According to r²SCAN+rVV10, a full inhibitor layer of (tert-butyl)(dimethylamino)dimethylsilane (bound by SiMe2(tBu)(NMe2) + H* → SiC6H15* + C2H7N) on amorphous SiO2 with 4.1 OH per nm² (1.45 nm² cell, 2.1 molecules per nm²) (remark: this method missed its lab check on layers' densities and losses; one patch of a glass that a learned potential made; the slab has a lower form) has a mean reaction energy per molecule of -0.99 eV and a reaction energy of putting back the most weakly held molecule of -0.75 eV.

According to rev-vdW-DF2//r²SCAN+rVV10, a full inhibitor layer of trichloro(propyl)silane (bound by Si(nPr)Cl3 → SiC3H7Cl2* + Cl*) on bare copper(111) (1.48 nm² cell, 2.0 molecules per nm²) (remark: r2SCAN+rVV10 missed its lab check on layers' densities and losses) has a mean reaction energy per molecule of -1.11 eV and a reaction energy of putting back the most weakly held molecule of -1.16 eV.

At the RPBE//r²SCAN+rVV10 level, a full inhibitor layer of 1,3-dimethylimidazol-2-ylidene (bound by IMe → C5H7N2* + ½ H2) on bare ruthenium(0001) (1.57 nm² cell, 3.8 molecules per nm²) (remark: r2SCAN+rVV10 missed its lab check on layers' densities and losses) shows a mean reaction energy per molecule of 0.05 eV and a reaction energy of putting back the most weakly held molecule of 2.12 eV.

According to optB88-vdW//r²SCAN+rVV10, a full inhibitor layer of imidazole (bound by imidazole → imidazole*) on amorphous Al2O3 surface bearing 7.2 OH groups per nm² (1.11 nm² cell, 1.8 molecules per nm²) (remark: r2SCAN+rVV10 missed its lab check on layers' densities and losses; one more molecule would fit; one patch of a glass that a learned potential made; the slab has a lower form) has a mean reaction energy per molecule of -1.29 eV and a reaction energy of putting back the most weakly held molecule of -1.08 eV.